Calculated properties

* ScGaAl2N4 (space group P-42m), +1% biaxial strain in the (001) plane: r2SCAN+rVV10 computed minimum vertical band gap 3.809 eV
* Al2BP2As (space group P3m1), biaxial ε∥ = +1%, (0001) plane: DFT-HSE06 computed minimum vertical band gap 1.950 eV
* LiMgBO3 (space group P-1), cell parameters taken from LiCdBO3: DFT-PBEsol computed minimum vertical band gap 4.173 eV
* CdZn5Se2Te4 (space group P3m1): DFT-HSE06 computed minimum vertical band gap 1.607 eV
* Ca2Zn3O5 (space group R3m): mBJ computed minimum vertical band gap 3.257 eV
* vacancy-ordered double perovskite Rb2PdCl6 (space group Fm-3m): HSE06@PBE computed minimum vertical band gap 2.466 eV
* Hg3S2Se (space group P31m), cell parameters taken from Cd3S2Se: DFT-HSE06 computed minimum vertical band gap 0.285 eV
* GaAl2P2Sb (space group Imm2): DFT-PBEsol computed minimum vertical band gap 0.698 eV